Q: What does r2SCAN+rVV10 give for 1T-MnSe₂ (P3̄m1, #164) (remark: without LO-TO splitting)?
A: The maximum zone-center phonon frequency (no LO-TO splitting) is 293 cm-1.

Task: estimate the rVV10 result for monoclinic SiTe₂ (P2₁/c, #14) (remark: without LO-TO splitting).
Answer: maximum zone-center phonon frequency (no LO-TO splitting) 365 cm-1

Task: estimate the GGA-PBEsol result for monoclinic Ca₂S₃Sn (C2/c, #15) (cell parameters taken from Sr₂SnS₃).
Answer: mean electronic dielectric constant ε∞ 7.419 and mean long-wavelength refractive index 2.724

In experiments on As2O3 (monoclinic, P21/c) at ambient pressure, the band gap is 4.0 eV.
Task: estimate the HISS result for trigonal As₂O₃ (P31c, #159) (at 10 gigapascals).
Answer: calculated lowest direct bandgap 4.034 eV

Task: estimate the GGA-PBEsol result for tetragonal TiZn₂Zr (P4mm, #99) (remark: without LO-TO splitting).
Answer: maximum zone-center phonon frequency (no LO-TO splitting) 242 cm-1

Q: What does rMS-RPBEl give for trigonal Al₂InO₆Sc (P3̄m1, #164) (at 4 gigapascals)?
A: The volume is 10.7 Å³/atom.

Task: estimate the PET-MAD-S 1.6 (machine-learned potential) result for tetragonal MgPRb (P4/nmm, #129).
Answer: formation energy -0.79 eV atom⁻¹

Q: What does r2SCAN+rVV10 give for BiSb3STe5 (Pm) (+2.4% uniaxial strain along [001])?
A: The volume is 32.6 Å³/atom.

Task: estimate the LAK result for tetragonal GeNbNi (P4/nmm, #129).
Answer: average DOS within approximately ±0.2 eV of the Fermi level 0.837 states/eV per atom

Task: estimate the PET-OMat-S (machine-learned potential) result for BaSr2Mg (Fm-3m).
Answer: polycrystalline shear modulus in the Voigt-Reuss-Hill approximation 12.07 GPa, Young's modulus (Voigt–Reuss–Hill average) 28.17 GPa, c11 25.43 GPa, c12 8.42 GPa, c44 15.26 GPa and Poisson's ratio (Voigt–Reuss–Hill average) 0.167

Task: estimate the r²SCAN result for tetragonal HI₂K (I4/mcm, #140).
Answer: mean electronic dielectric constant ε∞ 3.325, mean long-wavelength refractive index 1.823 and signed birefringence (nε − nω) -0.267

Q: What does GGA-PBEsol give for monoclinic HgPb₃Sn₂Te₆ (C2/m, #12)?
A: The calculated band gap is 0.00 eV.

Q: What does GGA-PBEsol give for tetragonal Al₇La₂Mg (P4̄m2, #115)?
A: The volume is 21.3 Å³/atom.

Q: What does HSE06 give for triclinic BrCdCl₂I₃IrRb (P1, #1)?
A: The calculated band gap is 3.00 eV.

Q: What does PET-OMAD-S (machine-learned potential) give for tetragonal Al₄HfTi₂ (I4/mmm, #139)?
A: The volume is 16.7 Å³/atom.

Q: What does HSE06+BSE give for rhombohedral Ba₃O₉Sc₄ (R3̄m, #166)?
A: The electron–hole binding energy of the lowest direct excitonic state is 0.550 eV and the n(589 nm) with excitonic effects is 2.170.